DFT results

## PbCd2SSe2 (P-3m1)
PET-MAD-S 1.6 (machine-learned potential) results
shear modulus (VRH average): 26.13 GPa
polycrystalline Young's modulus (Hill): 68.83 GPa
C11: 93.91 GPa
C12: 46.71 GPa
C13: 46.66 GPa
C33: 96.89 GPa

## VCuNi (Imm2)
PET-OMat-S (machine-learned potential) results
shear modulus (VRH average): 75.74 GPa
polycrystalline Young's modulus (Hill): 199.2 GPa
ν_H: 0.315
v_L (polycrystal): 5.871 km s⁻¹
transverse elastic wave velocity in the polycrystal: 3.052 km s⁻¹
Debye temperature Θ_D from the average sound velocity: 446.8 K

## ruthenium diphosphide (Pnnm), constrained to the RuAs2 lattice
PBEsol results
shear modulus (VRH average): 107.8 GPa
polycrystalline Young's modulus (Hill): 233.6 GPa
ν_H: 0.083
v_L (polycrystal): 6.600 km s⁻¹
transverse elastic wave velocity in the polycrystal: 4.450 km s⁻¹

## Zn6SSe4Te (P3m1)
Stillinger-Weber (force field) results
shear modulus (VRH average): 33.19 GPa
polycrystalline Young's modulus (Hill): 87.45 GPa
C11: 139.5 GPa
C12: 64.13 GPa
C13: 50.20 GPa
C33: 116.2 GPa